According to DFT-LDA, CrMnV₂ (#225) (remark: doubtful: it includes the strain energy of another functional's geometry) has an energy of formation of -0.20 eV per atom.
At the BEEF-vdW level, Ga2Te2S3 (C2/m) shows an energy of formation of -0.35 eV per atom.
According to HSE, BaNbO₆PbTi (#139) (remark: doubtful: it includes the strain energy of another functional's geometry) has an energy of formation of -2.68 eV per atom.
According to GGA-PBEsol, Sc3AsTe (P21/m) has an energy of formation of -1.08 eV per atom.
According to HSE, K₂Sn₃Te₅ (#12) has an energy of formation of -0.55 eV per atom.
At the r²SCAN level, Sb₂VZr₆ (#189) shows an energy of formation of -0.50 eV per atom.
At the r²SCAN+D3(BJ)+SOC level, TaNb2Ag6 (R-3m) shows an energy of formation of 0.28 eV per atom.
According to DFT-LDA, Ir₃V (#194) (remark: doubtful: it includes the strain energy of another functional's geometry) has an energy of formation of -0.51 eV per atom.
At the vdW-DF-cx level, diindium pentatelluride(II) (remark: doubtful: it includes the strain energy of another functional's geometry) shows an energy of formation of -0.17 eV per atom. Measurements on In2Te5 (phase not stated) find a formation enthalpy of -175.3 kJ/mol (298.15 K).
At the r²SCAN level, N₄OSTi₄ (#8) shows an energy of formation of -1.75 eV per atom.
At the r²SCAN+D3(BJ) level, ClScSe (#59) shows an energy of formation of -2.21 eV per atom.
At the DFT-LDA level, HgS₃Se₂Zn₄ (#44) shows an energy of formation of -0.70 eV per atom.
At the SOGGA level, Ba₆Ge₄In₃Zn (#5) (remark: doubtful: it includes the strain energy of another functional's geometry) shows an energy of formation of -0.50 eV per atom.
At the vdW-DF level, Ni2SnSb (P-6m2) (remark: doubtful: it includes the strain energy of another functional's geometry) shows an energy of formation of -0.01 eV per atom.
According to PET-OMat-S (machine-learned potential), AgGaPd₂ (#123) has an energy of formation of -0.44 eV per atom.
At the HSE level, Hf₃MnSc₃Te₂ (#189) (remark: doubtful: it includes the strain energy of another functional's geometry) shows an energy of formation of -0.48 eV per atom.
According to GAM, In₈Sn₃ (#12) (remark: doubtful: it includes the strain energy of another functional's geometry) has an energy of formation of -0.01 eV per atom.
According to BLYP, Pt2CuIn (I4/mmm) (remark: doubtful: it includes the strain energy of another functional's geometry) has an energy of formation of -0.26 eV per atom.
According to MACE-MPA-0 (machine-learned potential), Co₂Ni₂TaZr₇ (#35) has an energy of formation of -0.28 eV per atom.
At the rMS-RPBEl level, Na2TiTeO6 (R3) (remark: doubtful: it includes the strain energy of another functional's geometry) shows an energy of formation of -1.84 eV per atom.
According to DFT-LDA, SnO₂ (tin dioxide) (#180) (remark: doubtful: it includes the strain energy of another functional's geometry) has an energy of formation of -1.48 eV per atom. Experimentally, SnO2 (tetragonal, P42/mnm) has a formation enthalpy of -580.7 kJ/mol, or -2.006 eV/atom (298 K).
At the PET-OMAD-S (machine-learned potential) level, In5Sn6 (C2/m) (remark: doubtful: it relaxed to a cell whose proportions differ from the given one's by over 8%) shows an energy of formation of 0.03 eV per atom.
At the SCAN+rVV10 level, Ca2PtO4 (Pbam) (remark: doubtful: it includes the strain energy of another functional's geometry) shows an energy of formation of -2.34 eV per atom.
According to r²SCAN, MgMnIn4Se8 (R3m) (remark: doubtful: it includes the strain energy of another functional's geometry) has an energy of formation of -0.82 eV per atom.